Computed values

monoclinic ZrO2 (P21/c), Mg on Zr's site, net spin 0 μB at charge 0 and 1 μB at charge -1 / HISS (remark: a lower electronic state was found; one charge is never the lowest (negative U); one vibration describes it poorly; from an extrapolated curve; such barriers missed their lab check, and real ones can be far lower) / classical electron capture barrier at charge 0 from the configuration coordinate diagram: 0.06 eV / nonradiative electron capture barrier in the Marcus approximation, charge state 0 before capture: 0.00 eV
4H-SiC (P63mc), Si on C's site next to interstitial F, on the quasi-cubic site of C, net spin 1 μB at charge +2 and 0 μB at charge +1, in a metastable form at charge +2 / DD-r2SCAN (remark: one charge is never the lowest (negative U); such barriers missed their lab check, and real ones can be far lower) / classical hole-capture energy barrier from the crossing of the configuration-coordinate curves, initial charge +1: 0.01 eV / nonradiative hole capture barrier in the Marcus approximation, charge state +1 before capture: 0.02 eV
GaInO4Zn (P2/m), nitrogen–hydrogen defect pair (N(O)–H(i)), ordered-cation cell, O site, neighbours 2 Ga + 2 Zn, d_avg = 2.03 Å, M = 1 μB (q = +1), M = 0 μB (q = 0), metastable at q = +1 / HISS (remark: one charge is never the lowest (negative U); the pair isn't bound at some charges; the carrier changes its orbital on the way; from an extrapolated curve; such barriers missed their lab check, and real ones can be far lower) / classical hole-capture energy barrier from the crossing of the configuration-coordinate curves, initial charge 0: 0.05 eV
wurtzite AlN (P63mc), interstitial O, net spin 0 μB at charge 0 and 1 μB at charge -1 / DD-r2SCAN (remark: one charge is never the lowest (negative U); the carrier changes its orbital on the way; one vibration describes it poorly; such barriers missed their lab check, and real ones can be far lower) / classical hole-capture energy barrier from the crossing of the configuration-coordinate curves, initial charge -1: 1.07 eV
α-Al2O3 (R-3c), rhenium substitutional on aluminum (Re(Al)), spin state with total moment 2 μB for defect charge +2 and 3 μB for defect charge +1 / DD-r2SCAN (remark: such barriers missed their lab check, and real ones can be far lower) / classical hole-capture energy barrier from the crossing of the configuration-coordinate curves, initial charge +1: 0.61 eV / nonradiative hole capture barrier in the Marcus approximation, charge state +1 before capture: 0.44 eV
HfO2 (Pca2_1), silicon substitutional on hafnium (Si(Hf)), spin magnetic moments of 0 and 1 μB in charge states 0 and -1, respectively, metastable in charge state 0 / r2SCAN (remark: such barriers missed their lab check, and real ones can be far lower) / classical hole-capture energy barrier from the crossing of the configuration-coordinate curves, initial charge -1: 1.93 eV
ordered Hf0.5Zr0.5O2 (Pc), gold substitutional on hafnium (Au(Hf)), spin state with total moment 1 μB for defect charge 0 and 0 μB for defect charge -1 / r2SCAN (remark: the host also self-traps holes; such barriers missed their lab check, and real ones can be far lower) / classical hole-capture energy barrier from the crossing of the configuration-coordinate curves, initial charge -1: 0.00 eV / nonradiative hole capture barrier in the Marcus approximation, charge state -1 before capture: 0.00 eV